(101) surface of α-cristobalite SiO₂ with 4.9 Q³ silanols/nm², band of the antisymmetric Mo-Cl stretch of Cl bonded to Mo (one mode per cell) at the reacting site after the step O-MoCl4* + N2H4 → O-MoCl3(NHNH2)* + HCl (earlier: MoCl5 binds at O-H and loses Cl as HCl), 1.6 nm² cell
functional: r2SCAN+rVV10
remark: the product may have lower forms
bond length averaged over the stretching bonds: 2.264 Å
longitudinal Cartesian force constant between the bonded atoms: 14.1 eV/Å²
share of the assigned vibration in the band: 74 %